DFT results

Bi_Ru in a-Ru50Ta50 (mean over sites) was studied in r2SCAN (remark: not checked against measurements; a learned potential made the glass; only 1 site gave a value; sites were chosen for an easy hop of the host's atom), where its activation barrier for a jump into an adjacent vacant Ru site equals 0.53 eV.
The Ca(Sn) defect in rutile tin dioxide (net spin 2 μB at charge +2 and 3 μB at charge +1, in a metastable form at charge +2) was studied in HISS (remark: may be a broken-symmetry spin state; the spin is unsure; this method missed its lab check), where its ε(+2/+1) − Ev equals 0.60 eV and its Ec − ε(+2/+1) equals 3.45 eV.
one additional S atom incorporated in an amorphous Ti35Al15N50 matrix (in one cell, at the most stable site, with nearby atoms Al 2.33, Ti 2.46, Ti 2.50, Ti 2.55, Ti 2.57, Ti 2.69 Å away, without zero-point energy) was studied in RPBE on rescaled r2SCAN geometries (remark: not checked against measurements; a most stable site has a host atom moved to another place, and a lower one may have been missed; a learned potential made the glass), where its solution energy per atom at the energetically most favourable site, relative to spin-triplet S2(g) equals -1.52 eV.
Ni diffusion by exchange with a vacancy in Ti (titanium) in No. 194 (on Ti's site, paired with a vacancy of Ti) was studied in optB86b-vdW on r2SCAN geometries (remark: not checked against measurements; a lower path may be missing), where its activation energy for migration within the (001) plane equals 0.76 eV and its peak energy of the highest impurity–vacancy exchange step, measured from the most strongly bound impurity–vacancy pair equals 0.76 eV.
substitutional C on one Se site with an adjacent Se vacancy on the opposite side of free-standing monolayer 2H-MoSe2 was studied in rev-vdW-DF2 (remark: a lower bound, as the guest's own compounds aren't counted; not checked against measurements), where its formation energy of the neutral defect under Mo-rich conditions, with C from graphite equals 2.75 eV and its formation energy of the neutral defect under Se-rich conditions, with C from graphite equals 4.59 eV.
A Ga atom (bonded to 4 O; 3.53 Å from the defect) (the higher in shift of 2 such) at an O vacancy (charge +2; the missing O was bonded to 4 Ga; nearest metals Ga at 2.1 Å, Ga at 2.1 Å, Ga at 2.3 Å, Ga at 2.4 Å and Ga at 3.1 Å) in amorphous Ga2O3 was studied in r2SCAN (remark: not checked against measurements; a learned potential made the glass; without the cell's charged background, about 0.2 eV higher per unit of positive charge; with the core hole its sign may differ), where its initial-state Ga 1s binding energy relative to the average for gallium in the defect-free film equals 0.57 eV and its Ga 1s BE shift (initial state only, same atom, defective minus pristine) equals 0.32 eV.
the aqueous equilibrium [Ag(SO4)(H2O)3]⁻ ⇌ [Ag(SO4)(OH)]²⁻ + 2 H2O + H⁺ (ligand, in any protonation state: sulfate) was studied in PBE0-D3(BJ)/SMD//B3LYP-D4 with 12 explicit outer waters (remark: the same calculation in ωB97M-V/SMD missed its lab check; the method's mean absolute error on like measurements is 2.2 log units), where its pKa (25 °C) equals 8.0.
the reaction Zr(Cp)* + H* → Zr* + CpH* on Al-terminated D023-ZrAl3(110) was studied in r2SCAN+rVV10//rev-vdW-DF2 (remark: the same calculation in rev-vdW-DF2 missed its lab check; a lower minimum lies just before the saddle; only an estimate, as no saddle converged), where its barrier height from the separately adsorbed reactants equals 3.84 eV.